Simulation summary

According to BLYP, RuCo₂Ni₃Al₆ [Pmm2, No. 25] has a theoretical band-gap energy of 0.00 eV.

According to hybrid DFT (HSE06), Hg substituting for Tl in ScAgTl2F6 [I4/m] (1 in 6) has a theoretical largest energy gap near the Fermi level of 1.901 eV, a theoretical E_LUMO − E_HOMO of 1.279 eV, a cell spin magnetic moment of 1 Bohr magnetons and a largest single-site spin moment (m_max) of 0.495 Bohr magnetons.

At the DFT (PBEsol) level, a Ge-for-O substitution (Ge_O) (next to 1 Sn) in K2NiF4-type Ba₂SnO₄ (on 1 of 20 sublattice sites) shows a substitution energy of 7.37 eV.

At the hybrid DFT (HSE06) level, Ca₂AgGaN(001) [P2₁/m, No. 11] (14.7 Å slab) shows a theoretical band-gap energy of 0.00 eV.

According to PBEsol+DMFT, a neutral Ga monovacancy (V_Ga) in Mn₂FeGa [Fm3̄m, No. 225] (32-site supercell) has a maximum long-time d-shell magnetic moment in the paramagnetic phase of 2.622 Bohr magnetons and a highest instantaneous on-site magnetic moment of the d electrons of 3.082 Bohr magnetons.

At the MACE-MPA-0 (machine-learned potential) level, TaMoRuCo₂Rh₃ [Pm, No. 6] shows an aggregate shear-wave velocity V_S of 3.217 km s⁻¹ and a Debye temperature from elastic constants of 446.2 K.

According to hybrid DFT (HSE06), a Mn-for-Cu substitution (Mn_Cu) in MoCuAl₄ [P4/mmm, No. 123] (on 1 of 4 sublattice sites) (remark: doubtful) has a substitution energy of 1.42 eV.

At the r²SCAN+rVV10 level, a vanadium-for-Mo substitution (site 2 of 3) in WMo₃S₂Se₆ [Pm, No. 6] (on 1 of 6 sublattice sites) shows a substitution energy of 0.07 eV.

According to DFT (PBEsol), Zr₄Ti₂NbBi [Amm2, No. 38] has a density of electronic states g(E) within roughly 0.4 eV on either side of the Fermi level of 1.196 states/eV per atom, a G_H of 25.30 GPa, a VRH Young's modulus of 70.39 GPa, an ω_max(Γ) of the simulation cell of 219.4 cm⁻¹, a mixing energy relative to Ti₆NbBi and Zr₆NbBi in the Amm2 structure of 13.83 meV/atom and a Voigt-Reuss-Hill Poisson ratio ν_VRH of 0.391.

According to DFT (PBEsol), RbAgC₂(110) [P4/mmm, No. 123] (12.6 Å slab) has an electron affinity of 2.59 eV.

At the DFT (PBEsol) level, a (001) film of Mg5TiIr6 (about 13 Å thick ({110} on the underlying cubic axes), with Zn for the outermost Mg) shows a work function Φ of 4.46 eV.

According to rVV10, a Te-for-Se substitution (Te_Se) (site 6 of 6) in TiMo₂Se₆ [P3m1, No. 156] (on 1 of 24 sublattice sites) has a density of electronic states g(E) within roughly 0.4 eV on either side of the Fermi level of 0.258 states/eV per atom.

At the BEEF-vdW level, Ir4Sn3Pb [Imm2] shows a density of electronic states g(E) within roughly 0.4 eV on either side of the Fermi level of 0.479 states/eV per atom and a mixing energy relative to IrSn and IrPb in the P63/mmc structure of 2.199 meV/atom.

According to SOGGA, a neutral Co monovacancy (V_Co) (next to 9 Co and 3 Ni) in Co₄Ni₃ [P6₃/m, No. 176] (28-site supercell) has a density of electronic states g(E) within roughly 0.4 eV on either side of the Fermi level of 1.117 states/eV per atom, a spin polarisation near the Fermi level of -67.67 %, a cell spin magnetic moment of 33.03 Bohr magnetons and a largest single-site spin moment (m_max) of 1.728 Bohr magnetons.

According to DFT (r2SCAN), the neutral Ag self-interstitial (Agᵢ) in YAg₆Al₄ [P6̄m2, No. 187] (33-atom simulation cell, with respect to the elemental phases) has a ΔE_f of 1.63 eV.

According to DFT (LDA), AlIn3Ga6P10 [P1] (remark: doubtful: it includes the strain energy of another functional's geometry) has a formation enthalpy of -0.35 eV per atom.